{"formula": "ScGe2SbTe5", "sg": "P3m1, #156", "xc": "M11", "calculated minimum direct band gap [eV]": 3.833}